According to r2SCAN on HSE06 geometries, Ba on Hf's site next to interstitial H in monoclinic HfO2 (space group P21/c) (charge 0, spin 1/2, about C1 symmetry, nucleus: H with 1 O at 0.97 Å, 1 Hf at 2.37 Å and 1 Ba at 2.95 Å, part of the defect, 5.6 Å from the atom with the most spin) (remark: this charge is never the stable one) has an isotropic component of the ¹H hyperfine tensor of 0.01 MHz, a T(¹H) (A∥ = A_iso + 2T) of 0.70 MHz and a net spin within the atom's Voronoi cell of 0.000 electrons.